Computed values

| Crystal | Space group | Case | Functional | Remark | Result |
|---|---|---|---|---|---|
| orthorhombic AlCuLa2S5 | Cmc2_1 | electron transport | HSE06 + spin-orbit coupling | - | Seebeck coefficient at 600 K (doping 1e+18 per cm³) -545 μV/K; Seebeck coefficient at 600 K (doping 1e+19 per cm³) -348 μV/K; Seebeck coefficient at 600 K (doping 1e+20 per cm³) -163 μV/K; Seebeck coefficient at 600 K (doping 1e+21 per cm³) -40 μV/K |
| Ca3SbP | Pmmn | - | r2SCAN and r2SCAN+rVV10 | - | static permittivity 33 |
| Ag2Al2Te3Se | C2 | - | r2SCAN+rVV10 and r2SCAN | signs depend on the cell's orientation | piezoelectric stress coefficient (e14) -0.04 C/m²; piezoelectric stress coefficient (e16) -0.09 C/m²; piezoelectric stress coefficient (e21) -0.16 C/m²; piezoelectric stress coefficient (e22) -0.02 C/m²; piezoelectric stress coefficient (e23) 0.13 C/m²; piezoelectric stress coefficient (e25) 0.08 C/m² |
| tetragonal AlO6PtTa | P4_2nm | electron transport | HSE06 + spin-orbit coupling | - | Seebeck coefficient at 300 K (doping 1e+18 per cm³) -430 μV/K; Seebeck coefficient at 300 K (doping 1e+19 per cm³) -238 μV/K; Seebeck coefficient at 300 K (doping 1e+20 per cm³) -87 μV/K; Seebeck coefficient at 300 K (doping 1e+21 per cm³) -77 μV/K |
| monoclinic C5H11KO8S | P2_1 | - | r2SCAN and r2SCAN+rVV10 | - | largest Pockels coefficient 0.35 pm/V; largest n3r 1.41 pm/V; largest n3r over the permittivity along the field 0.32 pm/V |
| orthorhombic BiIn2O8Sb | Cmmm | - | r2SCAN | - | highest phonon frequency 758 cm-1; highest longitudinal phonon frequency at gamma 738 cm-1; mean phonon frequency 353 cm-1; Debye temperature of the mean phonon frequency 676 K; widest phonon gap 37 cm-1; zero point energy 65.6 meV/atom |
| pyrochlore Cd2O7Ta2 | - | - | r2SCAN | - | mean on site force constant (Cd) 93 N/m; mean on site force constant (Ta) 469 N/m; mean on site force constant (O) 210 N/m |
| tetragonal Ba4F10Sr | I4/m | at 300 K | r2SCAN | - | median free path (heat carriers) 46 nm; median speed (heat carriers) 2.3 km/s; median lifetime (heat carriers) 18 ps |